{"compound": "orthorhombic bismuth metasilicate", "space_group": "Cmc2_1", "method": "r2SCAN, intrinsic part, bands filled at 300 K", "r2SCAN SHC [ħ/e S/cm]": -2, "r2SCAN spin Hall conductivity with spin polarization parallel to the spin current [ħ/e S/cm]": 3}